Formula	Symmetry	System	Method	Remark	Result
wurtzite GaN(0001) capacitor with short-circuited Cr(110) electrodes	-	8 cation planes thick, bcc Cr strained to fit the film, single domain	spin-polarized r2SCAN+rVV10 on geometries relaxed without spin	the same calculation in r2SCAN+rVV10 missed its lab check; an interface reacted; sensitive to spin; carriers spilled into the film in r2SCAN+rVV10, so barriers and fields reflect a pinned band edge, not the interface; includes any change in the interface's bonding	change in electron Schottky barrier height on polarization reversal (P away from minus toward the electrode) -1.73 eV
non-crystalline HfO2 layer over a non-crystalline InGaZn4O7 underlayer	-	O atom (bonded to 3 Hf at 2.08 to 2.22 Å; 3.9 Å from the defect's centre; 1.7 Å into the amorphous HfO2 from the interface) at an O vacancy with 2 N in place of 2 O beside it (charge 0; 1.1 Å into the amorphous InGaZn4O7 from the interface) in a stack	r2SCAN ΔSCF on HSE06 geometries	atoms' shifts narrowly missed their lab check; one small model of the interface; includes a wider rearrangement of the stack	XPS binding-energy shift of O 1s from the same atom's defect-free value -0.01 eV
P21/c monoclinic phase of HfO2 with Ce dopants occupying 9.38% of cation sites	-	stress-free, one quasi-random Hf29Ce3O64 cell	DFT (PBEsol)	-	mean static dielectric constant at fixed strain 19.6; minimum principal value of the static relative permittivity tensor at fixed strain 16.6; intermediate principal component of the static permittivity tensor (clamped) 20.1; highest principal static k value at fixed strain 22.3
polar orthorhombic HfO2 (space group Pca2_1) with 3.12% of the cations replaced by Gd and 3.12% by Nb	-	stress-free, one quasi-random Hf30GdNbO64 cell, uniform polarization reversal through the tetragonal structure	r2SCAN+rVV10	4f levels left out	cell volume per cation at the saddle point 33.38 Å^3; calculated E_g (at the transition state) 3.80 eV
gas-phase dissociative electron attachment e⁻ + n-Si4H10 → SiH3SiHSiH2SiH3 + H⁻	-	parent molecule: tetrasilane	B2GP-PLYP-D3(BJ)//ωB97X-D3(BJ)	not checked against measurements	minimum energy thermochemically required for the reaction at 0 K 3.04 eV
4H-SiC	P6_3mc	V_C center, 4H polytype, charge -1, spin 1/2, on the quasi-cubic site of C, about Cs symmetry, nucleus: C with 4 Si at 1.88 to 1.89 Å, 4.79 Å from the atom with the most spin, mean of 2 alike	PBEsol on HSE06 geometries	-	¹³C isotropic hyperfine parameter a_iso 7.21 MHz; dipolar part of the ¹³C hyperfine interaction, (A∥ − A_iso)/2 1.24 MHz; local spin population from Voronoi analysis 0.013 electrons
bare β-Si3N4(0001)	-	etch step *NH2 + *NH → *N + NH3(g) (NH3 forming from NH2 and a neighbouring NH; once the site has reacted with 3 HF), 1.50 nm² cell	RPBE//r2SCAN+rVV10	not checked against measurements; the surface is metastable, as it has a lower form	desorption energy of the volatile product 1.35 eV
WC-type TaN	-	-	DFT (r2SCAN)	not checked against measurements	ħ²ω_p² (Drude, E ∥ a) 0.980 eV²; ħ²ω_p² (Drude, E ∥ c) 0.603 eV²
the reaction TiBr4* + Si* → TiBr3* + SiBr* on Si/Ti-terminated C54-TiSi2(131) (axes a < b < c)	-	-	rev-vdW-DF2	-	d_TS(Ti-Br), breaking bond 4.17 angstrom; Br-Si separation at the saddle point for the nascent bond 2.84 angstrom; TS imaginary mode frequency with a frozen slab (absolute value) 81 1/cm; q_ads(TS), net Bader charge -0.75 e; E_ZPE(TS) − E_ZPE(IS) -0.01 eV
zinc-blende AlP	-	O_i center	DD-RSH-CAM	a further charge may be stable; a lower state may be missing; this method missed its lab check	q_max (stable charge states) 0.00 e; lower limit of the stable charge states -2 e
α-quartz SiO2	P3_221	Sb_Si center, charge 0, spin 1/2, about C1 symmetry, nucleus: O with 2 Si at 1.62 to 1.63 Å, 3.32 Å from the atom with the most spin	r2SCAN on HSE06 geometries	in a test radical the isotropic part was over 25% off the all-electron value	isotropic hyperfine interaction with the oxygen-17 nucleus -13.1 MHz; b(¹⁷O) in A∥ = a + 2b -1.75 MHz
C	Fd-3m	Ir_C center, with the pure elements as reservoirs	rev-vdW-DF2 with HSE06 band edges	not converged with the cell's size; not checked against measurements	formation energy ΔE_f with the Fermi level at the center of the bandgap 11.21 eV; equilibrium charge state for a mid-gap Fermi level 1 e
HfO2, tetragonal, S.G. P42/nmc, 25% of cation sites occupied by Ge	-	stress-free, one quasi-random Hf24Ge8O64 cell	HSE06 on r2SCAN+rVV10 geometries	the same calculation in r2SCAN+rVV10 missed its lab check; the monoclinic phase is strongly distorted; the tetragonal cell is distorted, and is tetragonal only on average	E − E_mono 12.4 meV per formula unit
OH-terminated a-WO3 (4.1 OH/nm²) as a model for tungsten native oxide	-	reaction O-H* + MoO2Cl2 → O-MoO2Cl* + HCl at a full inhibitor layer of ethanol (bound by EtOH + OH* → C2H5O* + H2O; 3.4 per nm²), less one molecule per cell,, 1.46 nm² cell, gas at 10 Pa	transition-state theory on HSE06-D3(BJ)//r2SCAN+rVV10	not checked against measurements; from a constrained structure, not a true saddle; one patch of a glass that a learned potential made; with estimated vibrations	log10 of the site-normalised net rate (s⁻¹) at 250 °C, parallel reactions not considered -1.1; log10 of the site-normalised net rate (s⁻¹) at 400 °C, parallel reactions not considered -1.0; log10 of the site-normalised net rate (s⁻¹) at 550 °C, parallel reactions not considered -0.9
gas-phase ion-pair formation e⁻ + InMe2(NEtMe) → InMe2⁻ + NEtMe⁺ (rearranged) + e⁻	-	-	PBE0-D3(BJ)//ωB97X-D3(BJ)	not checked against measurements	minimum energy thermochemically required for the reaction at 0 K 6.63 eV
polar orthorhombic Hf0.5Zr0.5O2 (space group Pca2_1) with 6.25% of the cations replaced by Ca and 12.5% by Nb	-	stress-free, one quasi-random Hf13Zr13Nb4Ca2O64 cell, uniform polarization reversal through the tetragonal structure	HSE06 on r2SCAN+rVV10 geometries	not checked against measurements; the tetragonal structure is no minimum here, so the path may pass by others	ferroelectric switching barrier 43.2 meV per formula unit
m-HfO2	-	Cr_Hf center, net spin 3 μB at charge -1 and 4 μB at charge -2	DD-r2SCAN	one vibration describes it poorly; such values missed their lab check	Huang–Rhys S of the final charge state -1 after a vertical transition at the geometry of charge state -2 59; effective harmonic phonon energy of the q = -1 potential energy curve in the -1/-2 configuration coordinate diagram 34 meV; Huang–Rhys S of the final charge state -2 after a vertical transition at the geometry of charge state -1 56; effective harmonic phonon energy of the q = -2 potential energy curve in the -1/-2 configuration coordinate diagram 21 meV
5-layer stack of H-MoTe2 in AbA CaC AbA CaC AbA stacking	-	sites lettered from the bottom, anions in capitals	HSE06 on r2SCAN+rVV10 geometries	not checked against measurements	CB edge position (0.60 of the way from the zone centre to K) vs. top vacuum level -3.828 eV; share of the CBM partial charge density in layer 1 from the bottom 8 %; share of the CBM partial charge density in layer 2 from the bottom 28 %; share of the CBM partial charge density in layer 3 from the bottom 28 %; share of the CBM partial charge density in layer 4 from the bottom 28 %; share of the CBM partial charge density in layer 5 from the bottom 8 %
gaseous Fe(CO)4	-	name: tetracarbonyliron	ωB97X-D3(BJ)	a ground state's spin is unsure	shortest Fe–C bond length (central atom to ligand) 1.842 angstrom; center-to-ligand d_max(Fe–C) 1.872 angstrom; smallest C–Fe–C bond angle 97 degrees; largest ∠C–Fe–C 149 degrees
hydroxylated monoclinic ZrO2(-111), with 4.5 bridging OH per nm²	-	reaction O-H* + SiMe2(NMe2)2 → O-SiMe2(NMe2)* + HNMe2 (SiMe2(NMe2)2 = bis(dimethylamino)dimethylsilane), 1.33 nm² cell, gas at 10 Pa	transition-state theory on HSE06-D3(BJ)//r2SCAN+rVV10	r2SCAN+rVV10 missed its lab check on sticking probabilities; includes a rearrangement of the surface	Arrhenius activation energy at 250 °C, relative to the adsorbed state 1.07 eV; log k (base 10, k in s⁻¹) for the surface reaction from the adsorbed state at 250 °C 3.2
a-InGaZnO4 with interstitial O	-	charge 0, as a peroxide ion, with O bonded to Ga at 1.91 Å, Ga at 2.08 Å, and O bonded to Zn at 2.00 Å, In at 2.17 Å	DFT (r2SCAN)	a learned potential made the glass	bond distance R_O–O 1.476 angstrom; highest harmonic LVM wavenumber of the defect in a rigid host 900 1/cm; average Bader charge of those O atoms -0.71 e
gas-phase reaction SiH2F2 → SiHF2 + H	-	-	r2SCAN-D4//PBE0-D3(BJ)	not checked against measurements	ΔH_rxn at 298 K 382.0 kJ mol⁻¹
Si vacancy (V_Si) near the interface of a coherent Si0.75Ge0.25 film on Si(001)	-	4.8 Å into the Si0.75Ge0.25 from interface 1, at a site bonded to 4 Si	hybrid DFT (HSE06)	one site in one model; one charge is only metastable; the defect moves or rebonds away from this site; this method missed its lab check	(+2/+1) charge transition level above the VBM of Si0.75Ge0.25 -0.18 eV; CTL (+2/+1) depth below the Si0.75Ge0.25 CBM 1.09 eV; defect level (+2/+1) above E_V of silicon 0.08 eV; E_c − E(+2/+1), Si 1.04 eV
chlorinated α-Al2O3(0001), with 5.1 terminal Cl and 5.1 bridging OH per nm²	-	etch step *AlCl + *O + HF(g) + HF(g) → *AlCl-F + *O-H + HF(g) (HF splitting its H-F bond over AlCl and O, with a second HF as the proton's relay), 1.37 nm² cell	rev-vdW-DF2//r2SCAN+rVV10	not checked against measurements; a higher saddle may lie on the way; the saddle covers only a later part of the step; the saddle covers only part of the step	E(TS) − E(adsorbed products) 0.29 eV